First-principles data

LaY7O12 in C2/c was studied in r²SCAN, where its net spin moment equals 0.00 Bohr magnetons per atom.
Ca2V2O7 in P21/c was studied in r²SCAN, where its bulk modulus equals 75 GPa.
Mg<sub>2</sub>InSbO<sub>6</sub> in R3 was studied in r²SCAN, where its bulk modulus equals 167 GPa.
TiV2O4 in C2/m was studied in r2SCAN+U, where its maximum local magnetic moment equals 1.87 μ_B, its magnetization equals 0.00 T, its magnitude of the spin polarisation P at the Fermi energy equals 0.00 % and its energy of the lowest non-ferromagnetic order relative to the ferromagnetic state equals -122 meV per magnetic atom.